Simulation summary

Calculations on a C atom (in a molecule with no bond to the surface; bonded to H and 2 C; one of 5 alike) of intact adsorbed benzaldehyde on (101) face of alpha-cristobalite SiO2 with 2.4 O-bound trimethylsilyl groups and 2.4 OH groups per square nanometre (coverage 0.61 per nm²) with PBEsol ΔSCF on r2SCAN+rVV10 geometries (remark: not checked against measurements; one of several forms of this termination; at best metastable, as a reacted form is lower) yield a core-level C 1s binding-energy shift (relative to C bonded to H and 2 C in gaseous benzaldehyde, a mean over 5 such atoms) of -0.53 eV.

Calculations on a C atom (bonded to H and 2 C; C-C 1.36 to 1.42 Å; one of 2 alike) of intact adsorbed HfCp(NMe2)3 on bare β-Si3N4(0001) (coverage 0.67 per nm²) with r2SCAN ΔSCF on r2SCAN+rVV10 geometries (remark: not checked against measurements; the surface is metastable, as it has a lower form; partly dissociated, with a bond stretched by over 18%; at best metastable, as a reacted form is lower) yield a core-level C 1s binding-energy shift (relative to C bonded to H, 2 C and Hf in gaseous HfCp(NMe2)3) of -0.02 eV, an initial-state part of the C 1s shift (relative to C bonded to H, 2 C and Hf in gaseous HfCp(NMe2)3) of 0.92 eV and a final-state (screening) part of the C 1s shift (relative to C bonded to H, 2 C and Hf in gaseous HfCp(NMe2)3) of -0.94 eV.